DFT results

compound  symmetry  system  functional  remark  result
rhombohedral Pb3SeO6  R-3, rhombohedral  -  SCAN+rVV10  -  hole mass (harmonic mean over directions) 0.956 m_e
monoclinic Sb7O5F11  C2, monoclinic  at a pressure of 2.5 GPa  DFT (r2SCAN)  doubtful  hole mass (harmonic mean over directions) 3.968 m_e
cubic Hf4Ag3AuCu16  P-43m, cubic  at a pressure of 4.5 GPa  DFT (r2SCAN)  -  density of states within about 0.4 eV of the Fermi level 0.413 states/eV per atom
Pr2Fe2O3Se2  I4/mmm  -  DFT (r2SCAN)  -  density of states within about 0.2 eV of the Fermi level 0.290 states/eV per atom; spin polarisation near the Fermi level -62.62 %; largest spin moment on one atom 3.291 μB